First-principles data

At the r2SCAN+rVV10 level, an atomically thin sheet of orthorhombic PbSnS2 in Amm2, No. 38 (2L) shows a cleaving energy of 0.59 J/m2.